Computed values

SnIn₂Au₂Sb in R3m by DFT-HSE06 → formation energy -0.1 eV/atom
ZnRu₃Nb₈ in P4/mmm by optB86b-vdW (remark: doubtful: it includes the strain energy of another functional's geometry) → formation energy -0.1 eV/atom
MgIn2S4 in P63mc by rev-vdW-DF2 → formation energy -0.9 eV/atom
ScGe₂ in C2/m by SCAN+rVV10 (remark: doubtful: it includes the strain energy of another functional's geometry) → formation energy -0.4 eV/atom